{"formula": "Pt-Pd compound Pt7Pd", "sg": "Fm-3m", "xc": "DFT (r2SCAN)", "volume [Å³/atom]": 15.3}